Computed values

* Eu<sub>4</sub>ZrN<sub>4</sub> [C2/m, No. 12], (101) surface: DFT-r2SCAN surface energy per unit area 0.76 J/m^2
* KBi<sub>2</sub>OS<sub>2</sub>Cl [P4/nmm, No. 129]: r2SCAN+rVV10 total magnetic moment per atom 0.00 μ_B/atom
* Ba8Bi2O11 [P21/c], (100) surface: DFT-r2SCAN (remark: on (100), next to Ba and O) DFT-r2SCAN reaction barrier for H<sub>2</sub> dissociation starting from the free molecule and clean surface 0.01 eV, kinetic barrier to dissociation of surface-bound H<sub>2</sub> with the r2SCAN meta-GGA 0.09 eV, r2SCAN TS energy for H<sub>2</sub> dissociation relative to the gas-phase molecule and clean surface 0.01 eV, energy of dissociatively adsorbed H<sub>2</sub> with adjacent fragments, using the r²SCAN functional -0.16 eV
* Cu<sub>3</sub>P [I-43d, No. 220], (100) surface: RPBE (remark: on (100), nearest to Cu) RPBE activation energy for O<sub>2</sub> dissociation from the gas phase 0.01 eV